the reaction C2H6* → 2 CH3* on Mo(321) by optB88-vdW//rev-vdW-DF2 (remark: the same calculation in rev-vdW-DF2 missed its lab check) → activation barrier relative to the adsorbed reactant 1.64 eV, ETS − E(gas-phase reactant) 1.24 eV